Calculated properties

Crystal & Space group & Theory & Lowest optical phonon at the zone centre (negative if imaginary) [cm⁻¹] \\
\hline
ScHfNi & Pnma & DFT (PBEsol) & 68.58 \\